DFT results

When LaScGa [Pnma] is calculated with r2SCAN, the states at the Fermi level per eV per atom of its element (La 5d) is 0.16, the states at the Fermi level per eV per atom of its element (La 4f) is 0.015, the states at the Fermi level per eV per atom of its element (Sc 3d) is 0.17, the states at the Fermi level per eV per atom of its element (Ga 4s) is 0.002 and the states at the Fermi level per eV per atom of its element (Ga 4p) is 0.041.
When Ba2ScSb2 [Ibam] is calculated with r²SCAN+rVV10, the states at the Fermi level per eV per atom of its element (Ba 5d) is 0.29, the states at the Fermi level per eV per atom of its element (Sc 3d) is 0.72, the states at the Fermi level per eV per atom of its element (Sb 5s) is 0.003 and the states at the Fermi level per eV per atom of its element (Sb 5p) is 0.023.
When GaIrRuZr [F-43m, #216] is calculated with r2SCAN, the states at the Fermi level per eV per atom of its element (Zr 4d) is 0.010, the states at the Fermi level per eV per atom of its element (Ru 4d) is 0.071, the states at the Fermi level per eV per atom of its element (Ir 5d) is 0.049, the states at the Fermi level per eV per atom of its element (Ga 4s) is 0.00 and the states at the Fermi level per eV per atom of its element (Ga 4p) is 0.005.
When ScMgIr2Ga2 [P-3m1] is calculated with r2SCAN, the states at the Fermi level per eV per atom of its element (Sc 3d) is 0.30, the states at the Fermi level per eV per atom of its element (Ir 5d) is 0.24, the states at the Fermi level per eV per atom of its element (Ga 4s) is 0.036 and the states at the Fermi level per eV per atom of its element (Ga 4p) is 0.15.
When In3Ca9O2 [C2/m, #12] is calculated with r2SCAN, the states at the Fermi level per eV per atom of its element (Ca 3d) is 0.24, the states at the Fermi level per eV per atom of its element (In 5s) is 0.006, the states at the Fermi level per eV per atom of its element (In 5p) is 0.71 and the states at the Fermi level per eV per atom of its element (O 2p) is 0.003.
We ran r2SCAN on TiZr3In3S8 [R-3m, #166] and found that its states at the Fermi level per eV per atom of its element (In 5s) is 0.047, its states at the Fermi level per eV per atom of its element (In 5p) is 0.30, its states at the Fermi level per eV per atom of its element (Zr 4d) is 0.95, its states at the Fermi level per eV per atom of its element (Ti 3d) is 1.77 and its states at the Fermi level per eV per atom of its element (S 3p) is 0.12.
We ran r2SCAN on RhTi4Zr [C2/m, #12] and found that its states at the Fermi level per eV per atom of its element (Zr 4d) is 0.54, its states at the Fermi level per eV per atom of its element (Ti 3d) is 0.90 and its states at the Fermi level per eV per atom of its element (Rh 4d) is 0.19.
We ran r²SCAN+rVV10 on Sn5TlBr12 [C2/m, #12] and found that its states at the Fermi level per eV per atom of its element (Tl 6s) is 0.012, its states at the Fermi level per eV per atom of its element (Tl 6p) is 0.010, its states at the Fermi level per eV per atom of its element (Sn 5s) is 0.34, its states at the Fermi level per eV per atom of its element (Sn 5p) is 0.005 and its states at the Fermi level per eV per atom of its element (Br 4p) is 0.30.
When HfSc2YP4 [P2/m, #10] is calculated with r2SCAN, the states at the Fermi level per eV per atom of its element (Y 4d) is 0.22, the states at the Fermi level per eV per atom of its element (Sc 3d) is 0.29, the states at the Fermi level per eV per atom of its element (Hf 5d) is 0.40 and the states at the Fermi level per eV per atom of its element (P 3p) is 0.075.
When Pd4Sc3Ge2Si2 [Immm, #71] is calculated with r2SCAN, the states at the Fermi level per eV per atom of its element (Sc 3d) is 0.66, the states at the Fermi level per eV per atom of its element (Pd 4d) is 0.22, the states at the Fermi level per eV per atom of its element (Ge 4s) is 0.016, the states at the Fermi level per eV per atom of its element (Ge 4p) is 0.29 and the states at the Fermi level per eV per atom of its element (Si 3p) is 0.39.
We ran r2SCAN on V12FeCo3 [Pmmm] and found that its states at the Fermi level per eV per atom of its element (V 3d) is 0.48, its states at the Fermi level per eV per atom of its element (Fe 3d) is 0.45 and its states at the Fermi level per eV per atom of its element (Co 3d) is 0.45.
When SnTl4Se3 [I4/mcm, #140] is calculated with r²SCAN+rVV10, the states at the Fermi level per eV per atom of its element (Tl 6s) is 0.003, the states at the Fermi level per eV per atom of its element (Tl 6p) is 0.001, the states at the Fermi level per eV per atom of its element (Sn 5s) is 0.00, the states at the Fermi level per eV per atom of its element (Sn 5p) is 0.003 and the states at the Fermi level per eV per atom of its element (Se 4p) is 0.005.
When BaCaCuGeSi2 [Fmmm] is calculated with r2SCAN, the states at the Fermi level per eV per atom of its element (Ba 5d) is 0.26, the states at the Fermi level per eV per atom of its element (Ca 3d) is 0.15, the states at the Fermi level per eV per atom of its element (Cu 3d) is 0.029, the states at the Fermi level per eV per atom of its element (Ge 4s) is 0.009, the states at the Fermi level per eV per atom of its element (Ge 4p) is 0.13 and the states at the Fermi level per eV per atom of its element (Si 3p) is 0.15.
We ran r2SCAN on CaNbGe [P4/nmm] and found that its states at the Fermi level per eV per atom of its element (Ca 3d) is 0.20, its states at the Fermi level per eV per atom of its element (Nb 4d) is 0.86, its states at the Fermi level per eV per atom of its element (Ge 4s) is 0.012 and its states at the Fermi level per eV per atom of its element (Ge 4p) is 0.44.
When PdIrNbTa [Pmmm, #47] is calculated with r2SCAN, the states at the Fermi level per eV per atom of its element (Ta 5d) is 0.83, the states at the Fermi level per eV per atom of its element (Nb 4d) is 1.04, the states at the Fermi level per eV per atom of its element (Ir 5d) is 0.36 and the states at the Fermi level per eV per atom of its element (Pd 4d) is 0.24.
We ran r2SCAN on ZnGa8 [I4/mmm] and found that its states at the Fermi level per eV per atom of its element (Zn 3d) is 0.010, its states at the Fermi level per eV per atom of its element (Ga 4s) is 0.11 and its states at the Fermi level per eV per atom of its element (Ga 4p) is 0.27.
We ran r2SCAN on yttrium monoxide [Fddd, #70] and found that its states at the Fermi level per eV per atom of its element (Y 4d) is 0.19 and its states at the Fermi level per eV per atom of its element (O 2p) is 0.014.
We ran r2SCAN on Al7Ga2Y3 [Cmmm, #65] and found that its states at the Fermi level per eV per atom of its element (Y 4d) is 0.55, its states at the Fermi level per eV per atom of its element (Ga 4s) is 0.023, its states at the Fermi level per eV per atom of its element (Ga 4p) is 0.13 and its states at the Fermi level per eV per atom of its element (Al 3p) is 0.18.
We ran r2SCAN on Sc2Nb3Si3 [Amm2] and found that its states at the Fermi level per eV per atom of its element (Sc 3d) is 0.39, its states at the Fermi level per eV per atom of its element (Nb 4d) is 0.62 and its states at the Fermi level per eV per atom of its element (Si 3p) is 0.069.
We ran r2SCAN on SnInSr2 [P2_1/m, #11] and found that its states at the Fermi level per eV per atom of its element (Sr 4d) is 0.39, its states at the Fermi level per eV per atom of its element (In 5s) is 0.010, its states at the Fermi level per eV per atom of its element (In 5p) is 0.71, its states at the Fermi level per eV per atom of its element (Sn 5s) is 0.006 and its states at the Fermi level per eV per atom of its element (Sn 5p) is 0.25.
When 6H-AlCaSi is calculated with r2SCAN, the states at the Fermi level per eV per atom of its element (Ca 3d) is 0.46, the states at the Fermi level per eV per atom of its element (Al 3p) is 0.19 and the states at the Fermi level per eV per atom of its element (Si 3p) is 0.16.
When Co2Ni7 [P-31m] is calculated with r2SCAN, the states at the Fermi level per eV per atom of its element (Co 3d) is 0.99 and the states at the Fermi level per eV per atom of its element (Ni 3d) is 0.85.
We ran r2SCAN on Y5AgZn4 [P4/mmm] and found that its states at the Fermi level per eV per atom of its element (Y 4d) is 1.29, its states at the Fermi level per eV per atom of its element (Ag 4d) is 0.049 and its states at the Fermi level per eV per atom of its element (Zn 3d) is 0.022.
When Hf3Au4Al2 [C2/m] is calculated with r2SCAN, the states at the Fermi level per eV per atom of its element (Hf 5d) is 0.99, the states at the Fermi level per eV per atom of its element (Au 5d) is 0.12 and the states at the Fermi level per eV per atom of its element (Al 3p) is 0.31.